First-principles data

With r²SCAN, we obtain for Chevrel phase HoMo₆Se₈ a shortest Mo–Se bond length of 2.52 Å and a shortest Ho–Se bond length of 2.79 Å.

Calculations on a Sr₂PdIrO₆(311̄) slab (C2/m) (terminated by O over O, O and Sr₂PdIr) with r²SCAN yield a surface energy of 1.0 J m-2.

With r2SCAN with HSE06 band edges, we obtain for the Ca vacancy in clinopyroxene CaMgGe₂O₆ a spectral width of the emission at room temperature (e⁻ capture, initial q = -1) of 0.73 eV.

With r²SCAN, we obtain for the (101̄1) facet of KLuS₂ (potassium lutetium sulfide) (R3̄m) (terminated by half a layer of K over S, from the bulk band edges) an ionization potential of 4.6 eV.

Calculations on Ca₂CoIr (R3m) with r2SCAN+rVV10 yield a size of the spin moment per cobalt atom with spin-orbit interaction included of 1.56 μ_B and a size of the spin moment per iridium atom with spin-orbit interaction included of 0.40 μ_B.

With HSE, we obtain for interstitial Ag in anatase TiO2 (I41/amd) (remark: further charges may be stable) a zero-phonon line for hole capture in charge state +1 of 1.96 eV, a reorganization energy for hole capture by the q = +1 defect of 0.98 eV, a mean phonon energy ħω for hole capture at q = +1 of 64 meV, a lower limit of the Huang-Rhys parameter for hole capture at q = +1 of 15.3, a classical NMP hole-capture barrier (initial charge state +1) of 0.25 eV and a peak emission energy Eem for hole capture at charge +1 (if radiative) of 0.99 eV.

Calculations on the Sn vacancy in Ag₂CdSnSe₃S (Cm) with r2SCAN+rVV10 with HSE06 band edges yield a number of unpaired electrons in the +2 charge state of 0.00, a number of unpaired electrons in the +1 charge state of 1 and a number of unpaired electrons in the 0 charge state of 0.00.

With r²SCAN, we obtain for the (001) facet of VO₂ (vanadium dioxide) (Pbca) (terminated by O over O and V) an electron work function of 6.1 eV. Measurements on VO2 (P21/c) find a work function of 4.81 eV.

With r2SCAN+U+rVV10, we obtain for the (0001) surface of Cs3Cr2Br9 (P63/mmc) (ending in Cs over 3 Br, from the bulk band edges) an EA of 4.3 eV.

With HSE, we obtain for interstitial In in In2(CN2)3 (R-3c) an ε(3+/+) − Ev of 1.63 eV and an Ec − ε(3+/+) of 1.73 eV.

With HSE, we obtain for a defect pair of a W-on-Hf substitution and the H interstitial in HfZrO₄ (HZO) (Pc) (ordered mixed crystal) (remark: some electrons of W_Hf–H_i(-3) may be the host's own) an ε(2-/3-) − Ev of 4.91 eV and an Ec − ε(2-/3-) of 0.68 eV.

Calculations on a F-on-O substitution in scheelite-type calcium tungstate with r2SCAN with HSE06 band edges yield an emission bandwidth at room temperature for hole capture by a center of charge 0 of 0.69 eV.

Calculations on a Cr-on-Sn substitution in AgSnO(PO₄) (C2/c) with r2SCAN with HSE06 band edges (remark: further charges may be stable) yield a no-phonon line energy for electron trapping by the defect in charge state 0 of 1.66 eV, an E_rel (e⁻ capture at q = 0) of 0.73 eV, a mean phonon energy ħω for electron capture at q = 0 of 91 meV, a lower-bound estimate of the Huang–Rhys parameter S for electron trapping in charge state 0 of 8.1, a classical energy barrier to non-radiative electron capture by the defect in charge state 0 of 0.29 eV and a PL band maximum ħω_max for radiative capture of a CBM electron in charge state 0 of 0.93 eV.

With r²SCAN, we obtain for the (110) surface of Heusler Pd2HfSn (Fm-3m) (ending in Pd2HfSn over Pd2HfSn) an electron work function of 4.3 eV.

With HSE, we obtain for the S vacancy in BiGa₂S₄ (P4/nnc) an ε(2+/0) − Ev of 1.44 eV, an Ec − ε(2+/0) of 1.86 eV, an ε(0/2-) − Ev of 2.33 eV and an Ec − ε(0/2-) of 0.97 eV.

With r²SCAN, we obtain for the neutral vanadium vacancy in brannerite-type zinc metavanadate (V-rich regime) a formation energy of the unrelaxed defect of 16.67 eV and a Δμ_tot of 1 μ_B.

With r2SCAN+rVV10 with HSE06 band edges, we obtain for the Ge vacancy in alpha-germanium monosulfide a number of unpaired electrons in the 0 charge state of 0.00, a number of unpaired electrons in the -1 charge state of 1 and a number of unpaired electrons in the -2 charge state of 0.00.

With HSE, we obtain for a defect pair of a Zn-on-Ga substitution and the H interstitial in monoclinic gallium oxide a μ_spin(q = +1) of 1 μ_B and a μ_spin(q = 0) of 0 μ_B.

Calculations on a N-on-Se substitution in BaSe₂ (barium diselenide) (C2/c) with r2SCAN+rVV10 with HSE06 band edges yield an ε(+/0) − Ev of 0.66 eV, an Ec − ε(+/0) of 0.98 eV, an ε(0/-) − Ev of 1.14 eV and an Ec − ε(0/-) of 0.50 eV.

With r2SCAN with HSE06 band edges, we obtain for the O self-interstitial in Zn₂BeO₃ (Imm2) (in the growth limit that most favours this defect) an E_f(q = +1, EF = E_VBM) of 1.84 eV, an E_f(q = 0, EF = E_VBM) of 2.53 eV, an E_f(q = -1, EF = E_VBM) of 5.10 eV and an E_f(q = -2, EF = E_VBM) of 8.43 eV.

With r2SCAN+rVV10, we obtain for the (100) facet of Nd₂Te₃ (neodymium(III) telluride) (Pnma) (terminated by Te over Nd and Te) a Te surface-atom displacement along the outward normal, referenced to the slab center of 0.14 Å.

Calculations on a La₃TlC(111) slab (Pm3̄m) (terminated by half a layer of C over La₃Tl) with r²SCAN yield a surface energy of 0.9 J m-2.

With r2SCAN with HSE06 band edges, we obtain for a Li-on-Mg substitution in Mg₂OSe (Pmmn) (2a site at (0.25, 0.25, 0.17)) an ε(0/-) − Ev of 0.05 eV and an Ec − ε(0/-) of 3.52 eV.

With HSE, we obtain for an Ag₃MgF₆(001) slab (P2₁/c) (terminated by Ag over F, from the bulk band edges) an ionization potential of 7.2 eV.